DFT results

With GGA-PBEsol, we obtain for the band of the O-H stretch of hydrogen-bonded OH bonded to Hf and Si (one mode per cell) at the reacting site after the step O-HfCl3* + H2 → O-HfHCl2* + HCl (earlier: HfCl4 binds at O-H and loses Cl as HCl) on hydroxylated (101) face of α-cristobalite SiO2 with 4.9 OH nm⁻² present as single silanols (lateral cell size 1.6 nm²) (remark: the product may have lower forms) a mean internuclear distance r of the bonds taking part in the stretch of 1.001 angstrom. Calculations on acetic acid adsorbed on fluorinated α-Al2O3(0001), with 5.1 terminal F and 5.1 bridging F per nm² (coverage 0.73 × 10¹⁴ cm⁻², molecular state) with HSE06-D3//r2SCAN+rVV10 (remark: not checked against measurements; a bond of the surface opens) yield an E_slab+ads − E_slab − E_ads,free of -1.80 eV. With HSE06 on r2SCAN geometries, we obtain for an O atom (bonded to 1 Ga and 2 Zn; 2.87 Å from the defect) at an O vacancy holding two H (charge 0; as two H on metals; the missing O was bonded to 2 Ga and 1 Zn; nearest metals Zn at 1.7 Å, Ga at 2.3 Å, Ga at 2.3 Å, Zn at 3.4 Å and Ga at 3.4 Å) in a-GaZnO (Ga:Zn = 1:2) (remark: such values missed their lab check; a learned potential made the glass) a ¹⁷O NMR quadrupolar coupling parameter C_Q of 5.65 MHz. Calculations on a Cl atom (bonded to In) of intact adsorbed InCl3 on bare Ir(111) (coverage 0.98 per nm²) with r2SCAN+rVV10 (remark: at best metastable, as a reacted form is lower) yield a Cl-In bond distance of 2.31 angstrom and a height h above the top non-H atom of the adsorbate-free slab of 4.7 angstrom. Calculations on a F atom occupying an O lattice site neighboring a Ta atom occupying a Hf lattice site in ordered Hf0.5Zr0.5O2 (Pc) (polar orthorhombic phase, Hf and Zr in alternate (001) planes, charge -1, spin 1/2, on the O site with 2 Hf and 2 Zr at a mean 2.19 Å, about C1 symmetry, nucleus: F with 2 Zr at 2.16 to 2.33 Å, 1 Hf at 2.21 Å and 1 O at 2.47 Å, part of the defect, 3.08 Å from the atom with the most spin) with DD-PBE0 on HSE06 geometries (remark: this charge is never the stable one) yield an isotropic ¹⁹F hyperfine coupling constant of 17.5 MHz, a ¹⁹F dipolar hyperfine coupling T (A∥ = A_iso + 2T) of 3.56 MHz and a Voronoi spin population of the atom of 0.005 electrons. With r2SCAN molecular dynamics, we obtain for one impact of a neutral 15 eV Ar atom on Si3N4 (amorphous, with F and NH, rearranged) (normal incidence, aim point 0.1 Å from the highest-lying Si, line–atom distances 0.69 Å (F, 0.6 Å above top) and 0.10 Å (Si, 0.8 Å below top), 0 K slab, depth = distance below the highest host atom, negative when above) (remark: one trajectory, not a mean; a learned potential made the glass) a total kinetic energy of the slab atoms after 58.3 fs of 5.59 eV, a total kinetic energy of the slab atoms after 88.3 fs of 3.70 eV, a total kinetic energy of the slab atoms after 110.8 fs of 3.94 eV, a total kinetic energy of the slab atoms after 131.8 fs of 4.79 eV, a total kinetic energy of the slab atoms after 173.8 fs of 4.34 eV and a total kinetic energy of the slab atoms after 194.8 fs of 4.98 eV. Calculations on an O atom (in C6H15O3Ti; bonded to C and Ti, and to Ti of the surface) of the adsorbed product of the step O-H* + Ti(OEt)4 → O-Ti(OEt)3* + EtOH on hydroxylated anatase TiO2(001), with 4.7 terminal OH per nm² (coverage 0.78 per nm²) with HSE06 ΔSCF on r2SCAN+rVV10 geometries (remark: its lab check passed, but had no case like this; the real surface's full reconstruction is left out; the product may have lower forms) yield an O 1s binding energy (referenced to the vacuum level of the adsorbate-free surface, calibrated to one measured line) of 537.08 eV and an O 1s BE shift from the substrate signal of 1.32 eV. With harmonic transition-state theory on RPBE//rev-vdW-DF2, we obtain for the elementary step CH3N(CH3)CH2C(CH3)O* → CH3N(CH3)CHC(CH3)O* + H* on the Al/Cu-terminated η2-CuAl(001) surface, with cell axes ordered b < c < a (remark: a much lower path may exist) a log10 of the rate constant of the forward reaction in s⁻¹ at 200 °C of 3.0, a log10 of the rate constant of the forward reaction in s⁻¹ at 300 °C of 5.0, a log10 of the rate constant of the forward reaction in s⁻¹ at 400 °C of 6.4, a log10 of the backward rate constant in site⁻¹ s⁻¹ at 300 °C and unit coverages of 4.7 and a log10 of the probability of reaction per surface impingement from the gas at 300 °C of -4.5. With r2SCAN+rVV10, we obtain for a C atom (in C2H4; bonded to 2 H and C, and to Al of the surface; one of 2 alike) of the adsorbed product of the step Et* → CH2=CH2* + H* (earlier: Et is adsorbed alone) on pristine Al(111) (θ = 0.91 nm⁻²) (remark: the product may have lower forms) a C-H bond distance of 1.09 angstrom, an internuclear distance of the carbon-carbon bond of 1.53 angstrom, an interatomic distance of the C-Al bond (adsorbate to substrate) of 2.03 angstrom and a height h above the top non-H atom of the adsorbate-free slab of 2.3 angstrom. Calculations on Al(CH3)2Cl(ads) → Al(CH3)Cl(ads) + CH3(ads) on the Al-terminated (110) surface of Al3Ti at a CH3CH(CH3)O precoverage of 3.6 nm⁻² (simulation cell of 1.4 nm² in the surface plane) with optB88-vdW//rev-vdW-DF2 (remark: the same calculation in rev-vdW-DF2 missed its lab check on clean surfaces' barriers; the layer rearranges into a higher form than its reference, and a lower one may exist; no saddle, and the path may rise further) yield a peak energy of the proposed reaction pathway with respect to the gaseous reactant of -0.64 eV. Calculations on Bi at a substitutional site neighboring the N interstitial in Si (charge +1, spin 1/2, about Cs symmetry, nucleus: N with 3 Si at 1.73 to 1.76 Å, part of the defect, 1.73 Å from the atom with the most spin) with r2SCAN on HSE06 geometries (remark: sensitive to the k-mesh; rough, as it's sensitive to the k-mesh; in a test radical the isotropic part was over 25% off the all-electron value) yield an isotropic part of the nitrogen-14 hyperfine tensor of 11.5 MHz and a dipolar hyperfine coupling T of ¹⁴N (A∥ = A_iso + 2T) of 1.29 MHz. With LAK ΔSCF on r2SCAN geometries, we obtain for a Ga atom (with a share of the trapped electrons; neighbours O at 1.90, 1.95 and 1.95 Å; nearest metal Ga at 2.50 Å; 1.09 Å from the defect) at an O vacancy with one H 3.0 Å away (charge -1; as H on metal; the missing O was bonded to 2 Ga and 2 Zn; the metals nearest to the vacant site are Ga at 1.1 Å, Ga at 1.7 Å, Zn at 2.5 Å, Ga at 3.2 Å and Zn at 3.4 Å) in a-GaZnO (Ga:Zn = 2:1) (remark: not checked against measurements; a learned potential made the glass; metals trap two of the electrons; includes a lasting rearrangement of the glass; without the cell's charged background, about 0.2 eV higher per unit of positive charge) a XPS chemical shift ΔEb of the Ga 2p level relative to its mean in the defect-free film of -0.36 eV. Calculations on H_1 on Mo(211) with transition-state theory on RPBE with r2SCAN+rVV10's prefactor (remark: the same calculation in r2SCAN+rVV10 missed its lab check on barriers) yield a k_hop per path along the easiest direction (T = 25 °C) of 1.4e+07 s⁻¹, a k_hop per path along the easiest direction (T = 100 °C) of 2.2e+08 s⁻¹, a k_hop per path along the easiest direction (T = 250 °C) of 5.2e+09 s⁻¹ and a k_hop per path along the easiest direction (T = 400 °C) of 3.1e+10 s⁻¹. With RPBE on rescaled r2SCAN geometries, we obtain for a pair of Mn atoms, each substituting for Ru, in Ru (P63/mmc) (supercell size 96 sites, actual separation 2.67 Å, lattice-site separation 2.65 Å, 4 shared neighboring host atoms, ↑↓ spin configuration) (remark: the same calculation in r2SCAN missed its lab check on indium's pairs in Cu and Ag; the functionals find different magnetic states) an Eb (positive if bound) of 0.039 eV. Calculations on an extra Sn atom in hydrogenated amorphous silicon carbonitride (SiCN:H) with 21% H (Fermi level at mid-gap) with HSE06 on r2SCAN geometries (remark: not checked against measurements; the glass is a bond-switching model; no lower charge was tried; the guest binds to a flaw of the glass in some cells) yield a thermodynamically stable charge state of 0.00 e. Calculations on an ordered monolayer of the alkyne C8H6 (R-C≡CH → RCC* + ½ H2, R = phenyl) on clean RuAl(110) surface (molecular coverage 3.99 nm⁻², 2 per periodic cell) with rev-vdW-DF2 (remark: r2SCAN+rVV10's magnetism here may be an artefact) yield an average number of bonds between adsorbate and surface, Nb of 4 per molecule, an avg. bond length, adsorbate C to substrate Ru of 2.06 angstrom and an avg. bond length, adsorbate C to substrate Al of 2.23 angstrom.